In the lab, unstrained TiO2 (phase not stated) shows a refractive index of 2.71 (average index). In the lab, unstrained TiO2 (rutile, P42/mnm) shows an electronic permittivity of 7.37 (weighted mean over directions). titanium dioxide in P42/nmc, no. 137 (with the lattice vectors of HfO2) was studied in DFT (LDA), where its frequency of the lowest Γ-point optical mode (negative values denote imaginary frequencies) equals -125.4 cm^-1, its one-third of the trace of the high-frequency dielectric tensor equals 8.748 and its directionally averaged long-wavelength refractive index equals 2.958. Within SevenNet-l3i5 (machine-learned potential), ordered Ge0.375Si0.625 in Amm2, no. 38 (-0.8% uniaxial strain parallel to [010]) is found to have a frequency of the lowest Γ-point optical mode (negative values denote imaginary frequencies) of 91.63 cm^-1. Within SevenNet-l3i5+D3(BJ) (machine-learned potential), ordered InSe0.5S0.5 in P-6m2, no. 187 is found to have a frequency of the lowest Γ-point optical mode (negative values denote imaginary frequencies) of 18.99 cm^-1. Ge1 Si1 W1 in I4mm, no. 107 (pressurized to 3 GPa) was studied in PET-OMat-S (machine-learned potential), where its frequency of the lowest Γ-point optical mode (negative values denote imaginary frequencies) equals 180.0 cm^-1. Within DFT (r2SCAN), In1 N6 Sc4 Y1 in Cm, no. 8 is found to have a frequency of the lowest Γ-point optical mode (negative values denote imaginary frequencies) of 122.1 cm^-1, a one-third of the trace of the high-frequency dielectric tensor of 8.773 and a directionally averaged long-wavelength refractive index of 2.962. ferroelectric lithium niobate (uniaxially strained by -1.5% along [11-20], zero transverse strain) was studied in PET-OMAD-S (machine-learned potential), where its frequency of the lowest Γ-point optical mode (negative values denote imaginary frequencies) equals 152.9 cm^-1. Within DFT (r2SCAN), Al1 N3 Sc1 Y1 in P3m1, no. 156 is found to have a frequency of the lowest Γ-point optical mode (negative values denote imaginary frequencies) of 145.9 cm^-1 and a one-third of the trace of the high-frequency dielectric tensor of 8.063. Within MACE-MPA-0+D3(BJ) (machine-learned potential), In1 P2 Tl1 in R3m, no. 160 is found to have a frequency of the lowest Γ-point optical mode (negative values denote imaginary frequencies) of 41.67 cm^-1.